Calculated properties

cubic AsGa, Ga–Se defect pair (Ga_As–Se_As), charge -1, atom: Ga with 4 Ga at 2.35 to 2.37 Å, part of the defect / r2SCAN ΔSCF (remark: such values missed their lab check, which had only other elements; one k-point can split like atoms by about 0.3 eV) / change in gallium 2p binding energy from its perfect-crystal value: -1.99 eV / initial-state Ga 2p binding-energy shift with respect to the pristine crystal: -1.60 eV / final-state relaxation contribution to the Ga 2p BE shift from the perfect-lattice value: -0.39 eV
hexagonal La2O3 (space group P-3m1), Si–H defect pair (Si_La–H_i), charge 0, Cs symmetry, local vibrational mode: the 2nd highest of 7 / HSE06 at r2SCAN's lattice / ω_harm (70-site cell, 1 k-point): 899 cm^-1
Mo((CH3)3CN)2Cl2 adsorbed on Mo(110) precovered with 6.8 Cl per nm², cell cross-section 1.75 nm^2 / rev-vdW-DF2 (remark: a ligand has nearly left the adsorbed molecule) / q_Bader(ads): -0.92 e / adsorbate-induced work function change: -0.48 eV / maximum harmonic vibrational wavenumber of the adsorbate: 3062 cm^-1
β-Ga2O3 (space group C2/m), Ge–N defect pair (Ge_Ga–N_O), minimum-energy configuration at every charge state / HSE06 hybrid DFT (remark: not checked against measurements) / formation energy change ΔE_form of the defect in charge state 0 for a -1.5% hydrostatic change in cell volume: 16 meV / formation energy change ΔE_form of the defect in charge state 0 for a +1.5% hydrostatic change in cell volume: -16 meV / change in defect formation energy at -2% biaxial strain in the (001) plane for charge state 0: 57 meV / change in defect formation energy at +2% biaxial strain in the (001) plane for charge state 0: -47 meV / formation energy relative to the unstrained crystal at -1% strain under [100] uniaxial stress, defect charge 0: 26 meV / formation energy relative to the unstrained crystal at +1% strain under [100] uniaxial stress, defect charge 0: -26 meV
adsorbate-free Ni(111), surface Ni atom (bonded to H and 9 Ni; level with the adsorbate-free surface's top heavy atom; one of 2 alike) beside the adsorbed product of the step NH3 → NH2* + H* (NH3 dissociates at a bond to H), adsorbate coverage of 1.20 per nm² / r2SCAN ΔSCF on r2SCAN+rVV10 geometries (remark: its calibration, in a metal, may not carry over; the product may have lower forms; about the mean of a spin-split line) / Ni 2p3/2 binding energy (referenced to the Fermi level, calibrated to one measured line): 851.91 eV
substitutional N on an O site near the amorphous HfO2/amorphous InGa3Zn2O8 interface, at a depth of 1.5 Å in amorphous InGa3Zn2O8 from interface 1, with 2 Ga and 1 Hf nearest neighbors / HISS (remark: one site in one model; a metastable level in HSE06; the glass itself may hold the carrier; includes a wider rearrangement of the stack; not converged with the cell's size; its depth differs with its charge; the same calculation in HSE06 missed its lab check) / E(+4/+1) − EV, with EV of amorphous InGa3Zn2O8: 3.24 eV
amorphous In-Ga-Zn-O (In:Ga:Zn = 2:1:3), O atom (bonded to 2 In and 2 Zn; 3.64 Å from the defect) at interstitial H (charge +1; as a hydroxyl; nearest metals Zn at 2.4 Å, Zn at 2.5 Å, In at 2.5 Å, Ga at 2.7 Å and In at 2.7 Å) / r2SCAN meta-GGA (remark: not checked against measurements; a learned potential made the glass; includes a lasting rearrangement of the glass; without the cell's charged background, about 0.2 eV higher per unit of positive charge; with the core hole its sign may differ) / initial-state O 1s core-level binding energy shift relative to the O average in the defect-free film: 0.04 eV / initial-state O 1s core-level binding energy shift relative to the same atom in the defect-free structure: 0.38 eV
wurtzite AlN, Ti–H defect pair (Ti_Al–H_i), charge +1, spin 1/2, about Cs symmetry, nucleus: Al with 4 N at 1.86 to 1.98 Å and 1 H at 2.08 Å, 3.07 Å from the atom with the most spin / DD-PBE0 on HSE06 geometries (remark: this charge is never the stable one) / ²⁷Al quadrupolar coupling constant: 12.6 MHz / spin-up minus spin-down electron count in the atom's Voronoi cell: 0.004 electrons
bare Ag(111) substrate, ordered monolayer of the alkyne C14H26 (R-C≡CH → RCC* + ½ H2, R = dodecyl), packing density 4.63 molecules/nm², 1 per supercell / rev-vdW-DF2 (remark: this kind of calculation missed its lab check; such tilts were far too large) / θ_tilt of the chains (vs surface normal): 39 degrees
α-quartz SiO2(10-10), vicinal silanol density 7.6 nm⁻², band of the symmetric Si-C stretch of CH3 bonded to Si (mixed with the symmetric Si-O stretch of O bonded to two Si; one mode per cell) at the reacting site after the step O-H* + SiMe3(NMe2) → O-SiMe3* + HNMe2, supercell cross-section 1.3 nm² / rev-vdW-DF2 (remark: the product may have lower forms) / ⟨d⟩ of the stretching bonds: 1.867 Å
a-InGaO (In:Ga = 1:2), O atom (neighbours Ga at 1.96 Å (which has 6 O), Ga at 1.98 Å (5 O), In at 2.18 Å (6 O), In at 2.26 Å (5 O)), defect-free, melt-quenched sample 1, broadened by 1 eV, energy scale aligned to the experimental peak of ZnO / LAK with a full core hole on r2SCAN geometries (remark: not checked against measurements; a learned potential made the glass) / σ_peak (O K-edge absorption, 1st of 3 peaks): 1.04 Mb / O K-edge absorption cross section at the 2nd of 3 peaks: 0.88 Mb / oxygen K-edge X-ray absorption cross section at peak 3 of 3: 0.91 Mb
m-HfO2, Mg–Cu defect pair (Mg_Hf–Cu_i), charge 0, spin 1/2, about C1 symmetry, nucleus: Cu with 4 O at 1.90 to 1.95 Å, 1 Mg at 2.46 Å and 1 Hf at 2.65 Å, part of the defect and with the most spin / DD-PBE0 on HSE06 geometries (remark: not checked against measurements) / CQ(⁶³Cu): 37.3 MHz